{"formula": "HfTi3O8", "sg": "Immm", "xc": "DFT (LDA)", "calculated bandgap [eV]": 1.95}
{"formula": "alpha-quartz GeO2", "case": "-2% biaxial strain parallel to (10-10)", "experiment": "unstrained GeO2 (hexagonal, quartz type, P3121): band gap 6.6 eV", "xc": "HSE06@PBE", "calculated bandgap [eV]": 5.06}
{"formula": "CoPt2PdSi4", "sg": "Pm", "xc": "DFT (LDA)", "calculated bandgap [eV]": 0.00}
{"formula": "In1 Sb1 Se2 Te1", "sg": "R3m, no. 160", "xc": "r2SCAN0", "remark": "doubtful: the step to a band edge, which was taken from another method's bands, may not hold here", "calculated bandgap [eV]": 0.92}
{"formula": "Ni9Sn2Sb", "sg": "I4/mmm", "case": "-1.5% uniaxial strain along [100]", "xc": "DFT-PBE", "calculated bandgap [eV]": 0.00}
{"formula": "Pt1 Si1", "sg": "Pm-3m, no. 221", "case": "in the unit cell of CoSi", "experiment": "unstrained Pt1 Si1 (phase not stated): band gap 0 eV (metallic, no gap)", "xc": "DFT-PBEsol", "calculated bandgap [eV]": 0.00}
{"formula": "ordered Zr0.2Ti0.8N", "sg": "Immm, no. 71", "xc": "DFT-r2SCAN", "calculated bandgap [eV]": 0.00}
{"formula": "ZrSi5N8", "sg": "Pm", "case": "+3% biaxial strain in the (010) plane", "xc": "LAK", "calculated bandgap [eV]": 2.62}